DFT results

## hexagonal Ta6HfSiC4 [P-6m2, hexagonal]
MACE-MPA-0 (machine-learned potential) results
energy of formation: -0.52 eV/atom

## orthorhombic Cu3ZnO4 [Cmmm, orthorhombic]
MACE-MPA-0 (machine-learned potential) results
energy of formation: -0.75 eV/atom

## rhombohedral AgCu3Ni2Sn2 [R3m, rhombohedral]
PET-OMat-S (machine-learned potential) results
energy of formation: 0.01 eV/atom

## Ag6InPb [P4/mmm]
GGA-PBEsol results
energy of formation: 0.02 eV/atom

## InAl5N6 [Cm]
WC results
energy of formation: -1.38 eV/atom

## monoclinic Pd2SeS3 [Pc, monoclinic]
GGA-PBE results
remark: doubtful: it includes the strain energy of another functional's geometry
energy of formation: -0.23 eV/atom

## SnHf3Se2Te6 [P3m1]
PET-MAD-S 1.6 (machine-learned potential) results
remark: doubtful: it includes the strain energy of another functional's geometry
energy of formation: -0.68 eV/atom

## Sr3SnTi2O9 [P4/mmm]
GGA-PBE results
energy of formation: -2.80 eV/atom